Simulation summary

PBEsol run on niobium (Nb) [Im-3m, cubic], nitrogen interstitial at a screw dislocation with Burgers vector b = 1/2⟨111⟩, Burgers vector 1/2⟨111⟩, line along ⟨111⟩, one defect per 8.5 Å of line finished: nearest-neighbor distance of N in the bulk = 2.02 Å, Löwdin atomic charge on N (bulk) = -0.60 e
transition-state theory with Eckart tunneling on CCSD(T)//ωB97X-D3(BJ) run on gas-phase reaction GeH2F2 + HF → GeHF3 + H2 (remark: the same calculation in ωB97M-V missed its lab check on rates; its basis overbinds saddles with such heavy atoms, so the barrier is probably too low) finished: common logarithm of the high-pressure limiting rate coefficient in cm³ molecule⁻¹ s⁻¹ at 100 °C = -33.1, common logarithm of the high-pressure limiting rate coefficient in cm³ molecule⁻¹ s⁻¹ at 200 °C = -28.8, common logarithm of the high-pressure limiting rate coefficient in cm³ molecule⁻¹ s⁻¹ at 300 °C = -26.0, common logarithm of the high-pressure limiting rate coefficient in cm³ molecule⁻¹ s⁻¹ at 400 °C = -23.9
HISS run on N_3≡Mg configuration, Mg substituting for the dangling-bond Ga, near the interface of Si3N4 on the polar GaN faces, 0.6 Å into the GaN from interface 1, the Ga face, (0001), of GaN against Si3N4 (remark: one site in one model; shallow levels aren't counted; the defect moves or rebonds away from this site) finished: equilibrium charge state with E_F = E_VBM of GaN = 0.00 e, equilibrium charge state with E_F at the conduction band edge of GaN = -2 e
r²SCAN run on In-Ga-Zn oxide (amorphous, 1:3:6 metal atomic ratio), Zn atom (bonded to 4 O; 2.82 Å from the defect) at interstitial H (charge -1; as H on metal; nearest metals Zn at 1.6 Å, Zn at 1.7 Å, Zn at 2.8 Å, Zn at 2.8 Å and Ga at 2.9 Å) (remark: not checked against measurements; a learned potential made the glass; usually not the lowest form at this charge; includes a lasting rearrangement of the glass; without the cell's charged background, about 0.2 eV higher per unit of positive charge; with the core hole its sign may differ) finished: initial-state Zn 1s core-level binding energy shift relative to the Zn average in the defect-free film = 0.28 eV, Zn 1s binding energy shift in the initial-state approximation, relative to the same atom without the defect = 0.05 eV